First-principles data

Within r2SCAN + Boltzmann transport with a constant mean free path, orthorhombic Au1 Bi1 Pb2 S3 Te2 (space group Pmmn) (r2SCAN cell and atomic positions, with b > c > a) (remark: not checked against measurements; without dispersion, so weakly bound layers or chains may lie too far apart) is found to have a three-axis average of the transverse orbital MR at a field-mean free path product of 100 T nm of 1.5 %, a three-axis average of the transverse orbital MR at a field-mean free path product of 1000 T nm of 70 %, a three-axis-averaged longitudinal orbital magnetoresistance at Bλ = 100 T·nm of 0.30 % and a three-axis-averaged longitudinal orbital magnetoresistance at Bλ = 1000 T·nm of 3.3 %.